CdZn3SO3 (Pm) (+1.5% biaxial strain in the (001) plane, other dimensions held) was studied in PBEsol, where its lowest zone-center optical phonon frequency (negative if imaginary) equals 45.00 cm^-1.